At the LAK level, a two-dimensional structure of SiP (on the lattice of GeP) shows an ionization energy of 6.11 eV.
According to optB88-vdW, rhombohedral InScN2 (R-3m) (remark: without LO-TO splitting) has a highest zone-center phonon frequency of 572 cm-1.
At the PBE+D3(BJ) level, monoclinic Mo4S4SeTe3 (Cm) shows a mean electron effective mass of 0.65 m_e.
At the PBEsol level, trigonal In3P2As (P3m1) shows a density of 5.062 g/cm³, a mean distance to the nearest neighbour of 2.560 Å, a lattice constant a of 4.206 Å, a lattice constant c of 10.31 Å and a mean distance from the In site to its 4 nearest neighbours of 2.576 Å.